Computed values

crystal & case & method & remark & result \\
\hline
intermediate species in Ga–N bond rupture via F⁻ attack on GaCl$_2$(H$_2$O)-NHGa(OH)$_2$(H$_2$O) (a molecular model of GaN) in aqueous medium & 3 further explicit waters, etchant at 1 mol/L, a path on which the metal first binds the new group; at this point: with the bond whole and a new group other than water on the metal & ωB97M-V/SMD//B3LYP-D4 & - & Ga-N WBO (bond to leaving group) 0.57; intrinsic atomic orbital (IAO) charge on the Ga center 1.09 e; intrinsic atomic orbital (IAO) charge of the departing nitrogen -0.96 e; Wiberg bond index (WBI) for the new Ga-F bond 0.53 \\
second TS in the oxidation of the Ga-N linkage of the GaCl$_2$(H$_2$O)-NH$_2$ GaN cluster by Br$_2$ in aqueous solution & 3 further explicit waters, etchant at 1 mol/L, multistep oxidation; at this point: Br-Br breaks & ωB97M-V/SMD//B3LYP-D4 & the vibrations don't confirm a saddle & Ga-N WBO (bond to leaving group) 0.47; intrinsic atomic orbital (IAO) charge on the Ga center 1.05 e; intrinsic atomic orbital (IAO) charge of the departing nitrogen -0.70 e \\